Calculated properties

Calculations on the reaction HCl(g) → HCl(surface, split or whole) on AlN(10-10), with one NH2 on each top Al and one H on each top N, after adsorbing 2.2 HCl per nm² (surface unit cell of 0.93 nm²) with rev-vdW-DF2//r2SCAN+rVV10 (remark: not checked against measurements) yield a mean energy of reaction for building up this coverage from zero of -1.57 eV and a mean energy change of the reaction on going from 1.1 nm⁻² to this coverage of -1.66 eV.

Calculations on the reaction O(surface) + F2(g) → 2 F(surface) + 1/2 O2(g) on fluorinated α-Al2O3(0001), with 15.3 bridging F per nm², after replacing 1.5 O per nm² by 2 F each (1.37 nm² cell) with HSE06//r2SCAN+rVV10 (remark: not checked against measurements; a rebuilt layer, which a real surface needn't reach) yield a mean energy of reaction for building up this coverage from zero of -3.27 eV.

Calculations on the reaction H2O(g) → O(surface) + H2(g) on initially clean diamond(100)-(2×1) with symmetric dimers after adsorption of 23.7 O atoms per nm² (surface unit cell of 1.01 nm²) with HSE06//r2SCAN+rVV10 (remark: r2SCAN+rVV10 missed its lab check on metals; a rebuilt layer, which a real surface needn't reach; r2SCAN+rVV10's magnetism here may be an artefact) yield a mean energy of reaction for building up this coverage from zero of 0.17 eV.

With rev-vdW-DF2//r2SCAN+rVV10, we obtain for the reaction OH(surface) + HCl(g) → Cl(surface) + H2O(g) on hydroxylated MgO(111), with 13.1 bridging OH per nm², after replacing 1.1 OH per nm² by Cl (0.92 nm² cell) (remark: not checked against measurements) a mean energy of reaction for building up this coverage from zero of -0.36 eV.

Calculations on the reaction OH(surface) + 1/2 F2(g) → F(surface) + 1/2 O2(g) + 1/2 H2(g) on 4H-SiC(0001), with one OH on each top Si atom, after replacing 12.2 OH per nm² by F (0.98 nm² cell) with RPBE//r2SCAN+rVV10 (remark: r2SCAN+rVV10 missed its lab check on metals; a rebuilt layer, which a real surface needn't reach; on the hexagonally stacked one of this polytype's two terraces; the starting surface has a lower form) yield a mean energy of reaction for building up this coverage from zero of -0.68 eV.

With rev-vdW-DF2//r2SCAN+rVV10, we obtain for the reaction HCl(g) → Cl(surface) + 1/2 H2(g) on silver (111) surface, bare before adsorption, with 1.2 × 10¹⁴ Cl atoms/cm² adsorbed (surface unit cell of 0.86 nm²) (remark: r2SCAN+rVV10 missed its lab check) a mean energy of reaction for building up this coverage from zero of -0.79 eV.

With RPBE//r2SCAN+rVV10, we obtain for the reaction 1/2 F2(g) → F(surface) on initially bare CoSi2(111), ending in a Si-Co-Si trilayer, after adsorbing 24.6 F per nm² (1.10 nm² cell) (remark: not checked against measurements; a rebuilt layer, which a real surface needn't reach) a mean energy of reaction for building up this coverage from zero of -3.49 eV and a mean energy change of the reaction on going from 16.4 nm⁻² to this coverage of -3.21 eV.

With RPBE//r2SCAN+rVV10, we obtain for the reaction 1/2 N2(g) → N(surface) on initially bare Ge(100), with buckled dimers (p(2×2)), after adsorbing 6.3 N per nm² (1.28 nm² cell) (remark: r2SCAN+rVV10 missed its lab check on metals; a rebuilt layer, which a real surface needn't reach) a mean energy of reaction for building up this coverage from zero of 0.53 eV and a mean energy change of the reaction on going from 3.1 nm⁻² to this coverage of 0.57 eV.

Calculations on the reaction O(surface) + 2 HBr(g) → 2 Br(surface) + H2O(g) on reconstructed bare β-Ga₂O₃(010) after substitution of Br for O (0.7 O sites per nm², 2 Br per site) (surface unit cell of 1.37 nm²) with RPBE//r2SCAN+rVV10 (remark: not checked against measurements; a rebuilt layer, which a real surface needn't reach) yield a mean energy of reaction for building up this coverage from zero of -2.39 eV.

Calculations on the reaction NH3(g) → N(surface) + 3/2 H2(g) on aluminum (111) surface, bare before adsorption, with 7.3 × 10¹⁴ N atoms/cm² adsorbed (surface unit cell of 0.83 nm²) with rev-vdW-DF2//r2SCAN+rVV10 (remark: r2SCAN+rVV10 missed its lab check; a rebuilt layer, which a real surface needn't reach) yield a mean energy of reaction for building up this coverage from zero of -0.80 eV.

With r2SCAN+rVV10, we obtain for the reaction HF(g) → HF(surface, split or whole) on HF-adsorbed anatase TiO₂(101) (1.7 HF/nm², initially bare) (surface unit cell of 1.16 nm²) (remark: not checked against measurements) a mean energy of reaction for building up this coverage from zero of -1.35 eV and a mean energy change of the reaction on going from 0.9 nm⁻² to this coverage of -1.47 eV.

With r2SCAN+rVV10, we obtain for the reaction O(surface) + Br2(g) → 2 Br(surface) + 1/2 O2(g) on initially bare amorphous InGaZnO₄ surface after substitution of 2 Br for each of 0.9 O atoms per nm² (surface unit cell of 1.16 nm²) (remark: not checked against measurements; one patch of a glass that a learned potential made) a mean energy of reaction for building up this coverage from zero of -2.01 eV.

With RPBE//r2SCAN+rVV10, we obtain for the reaction 1/2 O2(g) → O(surface) on initially bare NiAl(110), after adsorbing 26.0 O per nm² (0.92 nm² cell) (remark: r2SCAN+rVV10 missed its lab check; a rebuilt layer, which a real surface needn't reach) a mean energy of reaction for building up this coverage from zero of -3.38 eV and a mean energy change of the reaction on going from 17.3 nm⁻² to this coverage of -3.12 eV.

With (RPA+rSE)@PBEsol//r2SCAN+rVV10, we obtain for the reaction HCl(g) → HCl(surface, split or whole) on α-quartz SiO2(0001) with 9.7 geminal silanols per nm², after adsorbing 5.6 HCl per nm² (1.44 nm² cell) (remark: not checked against measurements) a mean energy of reaction for building up this coverage from zero of -0.22 eV.

With RPBE//r2SCAN+rVV10, we obtain for the reaction H(surface) + 1/2 F2(g) → F(surface) + 1/2 H2(g) on (2×1) Si(100) with H on every dimer atom, one each, after 6.8 nm⁻² of the H is displaced by F (surface unit cell of 1.18 nm²) (remark: r2SCAN+rVV10 missed its lab check on metals) a mean energy of reaction for building up this coverage from zero of -3.50 eV.

Calculations on the reaction 1/2 O2(g) → O(surface) on initially bare Rh(100), after adsorbing 10.5 O per nm² (1.15 nm² cell) with r2SCAN+rVV10 (remark: this method missed its lab check; a rebuilt layer, which a real surface needn't reach; its electronic state is in doubt) yield a mean energy of reaction for building up this coverage from zero of -1.95 eV and a mean energy change of the reaction on going from 7.0 nm⁻² to this coverage of -1.53 eV.

With RPBE//r2SCAN+rVV10, we obtain for the reaction 1/2 Cl2(g) → Cl(surface) on single-layer MoS₂ with 8.6 adsorbed Cl atoms per nm² (surface unit cell of 1.40 nm²) (remark: not checked against measurements; a rebuilt layer, which a real surface needn't reach) a mean energy of reaction for building up this coverage from zero of 0.37 eV and a mean energy change of the reaction on going from 2.9 nm⁻² to this coverage of 0.17 eV.

Calculations on the reaction Br(g) → Br(surface) on initially bare Si0.5Ge0.5(100), with buckled dimers (p(2×2)), after adsorbing 13.1 Br per nm² (surface unit cell of 1.23 nm²) with RPBE//r2SCAN+rVV10 (remark: r2SCAN+rVV10 missed its lab check on metals; a rebuilt layer, which a real surface needn't reach; one random arrangement of the alloy) yield a mean energy of reaction for building up this coverage from zero of -2.24 eV.

Calculations on the reaction 1/2 Cl2(g) → Cl(surface) on copper (111) surface, bare before adsorption, with 18.2 × 10¹⁴ Cl atoms/cm² adsorbed (surface unit cell of 0.66 nm²) with r2SCAN+rVV10 (remark: this method missed its lab check; a rebuilt layer, which a real surface needn't reach; r2SCAN+rVV10's magnetism here may be an artefact) yield a mean energy of reaction for building up this coverage from zero of -1.53 eV and a mean energy change of the reaction on going from 13.7 nm⁻² to this coverage of -1.22 eV.

With RPBE//r2SCAN+rVV10, we obtain for the reaction F(g) → F(surface) on molybdenum (110) surface, bare before adsorption, with 21.5 × 10¹⁴ F atoms/cm² adsorbed (surface unit cell of 0.84 nm²) (remark: r2SCAN+rVV10 missed its lab check; a rebuilt layer, which a real surface needn't reach) a mean energy of reaction for building up this coverage from zero of -4.21 eV.

Calculations on the reaction I(g) → I(surface) on iridium (111) surface, bare before adsorption, with 11.8 × 10¹⁴ I atoms/cm² adsorbed (surface unit cell of 0.76 nm²) with RPBE//r2SCAN+rVV10 (remark: r2SCAN+rVV10 missed its lab check; a rebuilt layer, which a real surface needn't reach) yield a mean energy of reaction for building up this coverage from zero of -1.34 eV.

With RPBE//r2SCAN+rVV10, we obtain for the reaction O(surface) + F2(g) → 2 F(surface) + 1/2 O2(g) on rearranged bare monoclinic HfO₂(001) after replacement of 2.8 O/nm² with 2 F each (surface unit cell of 1.05 nm²) (remark: not checked against measurements) a mean energy of reaction for building up this coverage from zero of -5.17 eV.

Calculations on the reaction 1/2 S2(g) → S(surface) on ruthenium (0001) surface, bare before adsorption, with 1.3 × 10¹⁴ S atoms/cm² adsorbed (surface unit cell of 0.76 nm²) with rev-vdW-DF2//r2SCAN+rVV10 (remark: r2SCAN+rVV10 missed its lab check) yield a mean energy of reaction for building up this coverage from zero of -3.48 eV.

With rev-vdW-DF2//r2SCAN+rVV10, we obtain for the reaction N(g) → N(surface) on N/RuAl(110) with 12.0 N atoms nm⁻² adsorbed on the originally clean surface (surface unit cell of 1.00 nm²) (remark: r2SCAN+rVV10 missed its lab check; a rebuilt layer, which a real surface needn't reach; r2SCAN+rVV10's magnetism here may be an artefact) a mean energy of reaction for building up this coverage from zero of -5.65 eV.

Calculations on the reaction O(surface) + 2 HF(g) → 2 F(surface) + H2O(g) on initially bare wurtzite ZnO(10-10) with 1.5 O/nm² each replaced by 2 F (surface unit cell of 1.34 nm²) with RPBE//r2SCAN+rVV10 (remark: not checked against measurements) yield a mean energy of reaction for building up this coverage from zero of -1.42 eV and a mean energy change of the reaction on going from 0.7 nm⁻² to this coverage of -1.48 eV.

Calculations on the reaction HF(g) → HF(surface, split or whole) on initially clean GaN(10-10) with 9.1 adsorbed HF molecules per nm² (surface unit cell of 0.99 nm²) with r2SCAN+rVV10 (remark: not checked against measurements; a rebuilt layer, which a real surface needn't reach) yield a mean energy of reaction for building up this coverage from zero of -2.18 eV and a mean energy change of the reaction on going from 6.1 nm⁻² to this coverage of -0.85 eV.

Calculations on the reaction 1/2 H2(g) → H(surface) on initially bare Ni(111), after adsorbing 4.8 H per nm² (0.62 nm² cell) with r2SCAN+rVV10 (remark: this method missed its lab check) yield a mean energy of reaction for building up this coverage from zero of -0.55 eV and a mean energy change of the reaction on going from 1.6 nm⁻² to this coverage of -0.56 eV.

Calculations on the reaction O(surface) + 2 HCl(g) → 2 Cl(surface) + H2O(g) on initially bare rutile SnO2(110), after replacing 1.6 O per nm² by 2 Cl each (1.29 nm² cell) with RPA@PBEsol//r2SCAN+rVV10 (remark: not checked against measurements; sensitive to the slab's thickness) yield a mean energy of reaction for building up this coverage from zero of -2.13 eV.

Calculations on the reaction 1/2 I2(g) → I(surface) on platinum (111) surface, bare before adsorption, with 3.7 × 10¹⁴ I atoms/cm² adsorbed (surface unit cell of 0.80 nm²) with RPBE//r2SCAN+rVV10 (remark: r2SCAN+rVV10 missed its lab check; r2SCAN+rVV10's magnetism here may be an artefact) yield a mean energy of reaction for building up this coverage from zero of -1.04 eV and a mean energy change of the reaction on going from 1.2 nm⁻² to this coverage of -0.98 eV.

With r2SCAN+rVV10, we obtain for the reaction 1/2 Cl2(g) → Cl(surface) on bare TaN(100) in the cubic structure following chlorine adsorption, 7.8 × 10¹⁴ cm⁻² Cl added (surface unit cell of 0.77 nm²) (remark: not checked against measurements; r2SCAN+rVV10's magnetism here may be an artefact; the starting surface has a lower form) a mean energy of reaction for building up this coverage from zero of -2.81 eV and a mean energy change of the reaction on going from 5.2 nm⁻² to this coverage of -2.41 eV.

With HSE06//r2SCAN+rVV10, we obtain for the reaction 1/2 F2(g) → F(surface) on F/InP(110) with 8.2 F atoms nm⁻² adsorbed on the originally clean surface (surface unit cell of 1.47 nm²) (remark: r2SCAN+rVV10 missed its lab check on metals; a rebuilt layer, which a real surface needn't reach) a mean energy of reaction for building up this coverage from zero of -3.34 eV and a mean energy change of the reaction on going from 5.4 nm⁻² to this coverage of -3.26 eV.

Calculations on the reaction N(surface) + 3/2 F2(g) → 3 F(surface) + 1/2 N2(g) on β-Si₃N₄(0001) precovered with 6.0 F/nm² and 6.0 NH/nm², with 2.0 N/nm² each then replaced by 3 F (surface unit cell of 1.50 nm²) with HSE06//r2SCAN+rVV10 (remark: not checked against measurements; a rebuilt layer, which a real surface needn't reach) yield a mean energy of reaction for building up this coverage from zero of -9.88 eV.